DFT results

NaCu4SO3 in P3m1 was studied in WC (remark: doubtful: it includes the strain energy of another functional's geometry), where its energy of mixing from NaCu4S4 and NaCu4O4 in the P-3m1 structure equals 47.59 meV/atom. Within SCAN, NaCu4S2O2 in P3m1 (remark: doubtful: it includes the strain energy of another functional's geometry) is found to have an energy of mixing from NaCu4S4 and NaCu4O4 in the P-3m1 structure of 73.42 meV/atom.